Calculated properties

| crystal | space group | system | method | calculated band gap E$_{g}$ [eV] |
|---|---|---|---|---|
| Ni$_{7}$Ge$_{2}$Si(100) | #139 | slab thickness = 7.2 Å | N12 | 0.00 |
| Zn$_{3}$Ti$_{2}$Hf(101) | #123 | slab thickness = 12.0 Å | DFT-PBEsol | 0.00 |
| Zn$_{5}$Au(001) | #11 | slab thickness = 11.3 Å | HSEsol | 0.00 |
| TiTaSe4 | C2/m | - | DFT-PBEsol | 0.00 |
| SnIr$_{2}$ | #62 | - | HSEsol+SOC | 0.00 |
| BaAgGaGe2 | I-4m2 | (100) surface, 6.9 Å film | optB86b-vdW | 0.00 |
| Co$_{2}$CaN$_{2}$ | #140 | - | DFT-r2SCAN | 0.00 |
| CuAgBaSeS | #12 | - | DFT-r2SCAN | 1.39 |
| Cs2In2As2O | C2/m | - | SCAN | 1.26 |
| MgRuGa | I4mm | (110) surface, 11.2 Å film | DFT (LDA) | 0.00 |
| VNb$_{2}$TaC$_{2}$(11-20) | #156 | slab thickness = 7.7 Å | DFT-PBEsol | 0.00 |
| Cu$_{2}$NiRh(11-20) | #166 | slab thickness = 5.1 Å | DFT-HSE06 | 0.00 |